DFT results

| Compound | Symmetry | Case | Functional | Remark | Result |
|---|---|---|---|---|---|
| TaW3S3Se5 | #6 | neutral Se-on-S antisite defect (site 1 of 3), 24 atoms/cell | LDA | - | density of states within about 0.4 eV of the Fermi level 0.286 states/eV per atom |
| Y2FeAl6 | #225 | - | MACE-MPA-0 (machine-learned potential) | - | Poisson's ratio (Hill average) 0.221; longitudinal speed of sound in a polycrystal 6.288 km/s; transverse speed of sound in a polycrystal 3.764 km/s; elastic Debye temperature 471.5 K |
| BaCa3Mg4P4H4 | #107 | - | PET-OMat-S (machine-learned potential) | - | shear modulus (Hill average) 26.69 GPa; Young's modulus (Hill average) 66.35 GPa; highest zone-centre vibration of the computed cell 990.6 cm⁻¹; energy of mixing from BaMgPH and CaMgPH in the P4/nmm structure 12.80 meV/atom; Poisson's ratio (Hill average) 0.243; longitudinal speed of sound in a polycrystal 5.437 km/s |
| Ag5Cu2 | I4/mmm | - | r2SCAN+SOC | doubtful: it includes the strain energy of another functional's geometry | energy of formation 0.04 eV/atom |
| Pt9AlSn2 | #123 | neutral missing Pt atom (site 3 of 4), 24-atom supercell, elemental reference states | LDA | doubtful: it includes the strain energy of another functional's geometry | defect formation energy 1.38 eV |
| CrMn2Ni | P4/mmm | (110) surface, 6.1 Å film | PBEsol | doubtful | net moment 1.05 μB/atom |
| WRh | #51 | (100) surface, 13.2-Å-thick slab | r2SCAN+rVV10 | - | work function 4.90 eV |
| La4PdPtN4 | #65 | - | r²SCAN | - | density 8.495 g/cm³; mean distance to the nearest neighbour 2.217 Å; lattice constant a 5.276 Å; lattice constant b 12.82 Å; lattice constant c 5.277 Å; mean distance from Pt to its 2 nearest neighbours 2.106 Å |
| Zr6FeSb2 | #157 | Ta at the Zr position (14-fold site), sublattice concentration 1/18 | SevenNet-l3i5 (machine-learned potential) | - | substitution energy 0.27 eV |
| H4MnPO5F | #2 | neutral missing H atom (site 2 of 4), 24 atoms/cell | rVV10 | - | net spin moment of the cell 9 μB; largest spin moment on one atom 4.303 μB |
| Al2PAs | #166 | (11-20) surface, 7.2-Å-thick slab | HSE06 | doubtful: it includes the strain energy of another functional's geometry | surface energy 0.61 J/m2 |
| FeCoNi | Pnma | (001) surface, 14.9 Å film | HISS | doubtful | work function 4.00 eV |